DFT results

reaction TaCp(CO)4* + H* → Ta(CO)4* + CpH* on N-terminated ε-TaN(10-11); harmonic transition-state theory on r²SCAN+rVV10//rev-vdW-DF2 (remark: the same calculation in rev-vdW-DF2 missed its lab check on barriers; only an estimate, as no saddle converged); log10 of the site-normalized forward rate constant in s⁻¹ at unit coverages, 200 °C: 3.6; log10 of the site-normalized forward rate constant in s⁻¹ at unit coverages, 300 °C: 5.5; log10 of the site-normalized forward rate constant in s⁻¹ at unit coverages, 400 °C: 6.8; log10 of the reverse rate constant in s⁻¹ at 300 °C, per site at unit coverages: -6.4
As$_2$GaIn, As knock-on, CuAu-type ordered zincblende, Ga_2In_2 first-neighbour shell, 144 atoms, T = 0 K, direction [0.53 -1 -0.79] at 57° to the closest bond, passing 1.5 Å from the In atom 4.7 Å ahead, one MD run with a 11.9 eV recoil; PBEsol on r²SCAN geometries (remark: not checked against measurements); stored energy E$_{stored}$ of the displacement damage after structural relaxation: 5.21 eV